Simulation summary

CuBO2 (Cc, no. 9)
functional: HSE
net magnetic moment μ: 0.0 μ_B/atom

Sr2IrAl (Amm2)
functional: r²SCAN
net magnetic moment μ: 0.0 μ_B/atom